Simulation summary

We ran r²SCAN on arsenopyrite-type FeAsTe and found that its bulk modulus is 118 GPa.
We ran PBEsol on TaNiB (space group Pnma) and found that its bulk modulus is 293 GPa.
When Cr2Mn2Al (space group R-3m) is calculated with r²SCAN, the bulk modulus is 96 GPa.
We ran r2SCAN+rVV10 on Fr5InTe4 (space group P-42m) and found that its bulk modulus is 8 GPa.
When Zr6MnSb2 (space group P-62m) is calculated with r²SCAN, the bulk modulus is 108 GPa.
When Lu4FeCo3C4 (space group Pmmm) is calculated with PBEsol, the bulk modulus is 155 GPa.
We ran r2SCAN+rVV10 on Bi2Mn2O3S2 (space group I4/mmm) and found that its bulk modulus is 97 GPa.
When TiNbMn4 (space group P63mc) is calculated with r²SCAN, the bulk modulus is 84 GPa.
When Mn2Pd3S6 (space group P-3m1) is calculated with r²SCAN, the bulk modulus is 51 GPa.
When K2Na2CdSbAs (space group R3m) is calculated with r²SCAN, the bulk modulus is 16 GPa.
We ran r2SCAN+rVV10 on sulvanite-type Cu3TaSe4 (space group P-43m) and found that its bulk modulus is 41 GPa.
We ran r2SCAN+rVV10 on MnInAlSe4 (space group I-4) and found that its bulk modulus is 37 GPa.